First-principles data

According to r2SCAN, an H atom (neighbours Ga at 1.54 Å (which has 3 O); nearest O at 2.28 and 2.49 Å) at an O vacancy with one H 2.0 Å away (charge -1; as H on metal; the missing O was bonded to 3 Ga; the metals nearest to the vacant site are Ga at 1.2 Å, Ga at 1.5 Å, Ga at 2.9 Å, Ga at 3.3 Å and Ga at 3.5 Å) in amorphous GaZnO_x (Ga/Zn = 5/1) (remark: such values missed their lab check, which had only other elements; a learned potential made the glass; metals trap two of the electrons; includes a lasting rearrangement of the glass) has a quadrupole coupling C_Q of ²H of 0.078 MHz and a field-gradient asymmetry η of 0.22.

At the HSE06 on r²SCAN geometries level, an H atom (of a hydroxyl; nearest O at 0.984 and 1.84 Å; its O has In at 2.22 Å (which has 6 O), In at 2.24 Å (7 O), In at 2.35 Å (6 O)) at interstitial H (charge +1; as a hydroxyl; nearest metals Ga at 2.4 Å, In at 2.6 Å, In at 2.7 Å, In at 2.9 Å and Ga at 3.1 Å) in amorphous In-Ga oxide (In:Ga = 1:2) (remark: such values missed their lab check, which had only other elements; a learned potential made the glass) shows a quadrupole coupling C_Q of ²H of 0.234 MHz and a field-gradient asymmetry η of 0.05.